Simulation summary

Within DFT (r2SCAN), interstitial O in loosely packed, low-density amorphous InGaZnO$_4$ (5.24 g/cm³) (charge 0, as a peroxide ion, with O bonded to Ga at 1.93 Å, In at 2.14 Å, and O bonded to In at 2.24 Å, Zn at 2.31 Å, In at 2.31 Å) (remark: a learned potential made the glass) is found to have a O-O bond length of 1.450 Å, a highest harmonic wavenumber of the defect's atoms, with the host held of 940 cm-1 and a mean Bader charge of that O of -0.71 e.
self-trapped holes (a peroxide at charge +2) in amorphous In-Ga-Zn oxide (In:Ga:Zn = 4:2:3) (charge +2, as a peroxide ion, with O bonded to Zn at 1.96 Å, In at 2.17 Å, and O bonded to Ga at 1.91 Å, Zn at 2.08 Å) was studied in DFT (r2SCAN) (remark: a learned potential made the glass; the holes would rather be in the valence band), where its O-O bond length equals 1.486 Å, its highest harmonic wavenumber of the defect's atoms, with the host held equals 871 cm-1 and its mean Bader charge of that O equals -0.71 e.
O_i defect in amorphous In-Ga-Zn oxide, cation ratio In:Ga:Zn = 5:1:6 (charge 0, as a peroxide ion, with O bonded to Ga at 1.88 Å, In at 2.37 Å, and O bonded to Zn at 2.01 Å, Zn at 2.12 Å, In at 2.36 Å) was studied in DFT (r2SCAN) (remark: a learned potential made the glass), where its O-O bond length equals 1.519 Å, its highest harmonic wavenumber of the defect's atoms, with the host held equals 828 cm-1 and its mean Bader charge of that O equals -0.73 e.